First-principles data

crystal, symmetry, system, theory, remark, rigid ΔW_sep per Fe atom (doped minus pure crystal) [eV], maximum traction under rigid separation (estimated at the r2SCAN peak-traction opening) [GPa], "relative shift of the maximum traction from the pure-crystal value, estimated at the opening of maximum traction in r2SCAN [%]"
Ir, Fm-3m, "cleavage through a sheet of Fe on Ir sites in the (111) plane, 3.91 Fe per nm² or 1 per 4 primitive cells of the plane, neutral cell, cut between atomic planes 2.22 Å apart", r2SCAN+rVV10 on r2SCAN geometries, not checked against measurements, 0.10, 44.2, -1.9